Task: estimate the r2SCAN+SOC result for the (11-20) surface plane of ZrPtGe (No. 186) (film thickness 4.3 Å).
Answer: surface energy 1.73 J/m²